Simulation summary

Calculations on tetragonal ordered W0.5Mo2.5Pt (space group P-4m2, tetragonal) with optB88-vdW (remark: doubtful) yield a mean density of states in a window of roughly ±0.2 eV centred on EF of 1.027 states/eV per atom.